Pb₂HfSnO₆ [Pmm2], -0.8% [100] uniaxial strain by DFT-PBEsol -> directionally averaged hole effective mass (harmonic mean) 0.626 m_0, energy difference ΔE with respect to the unstrained lattice 0.694 meV per atom, stress along the uniaxial loading direction (positive for tension) -1.819 GPa